DFT results

1. Ga$_{7}$P$_{4}$Sb$_{3}$ (space group R3m, rhombohedral): r²SCAN lattice constant a 4.064 Å, lattice constant c 69.85 Å, density 4.873 g/cm³, mean distance to the nearest neighbour 2.430 Å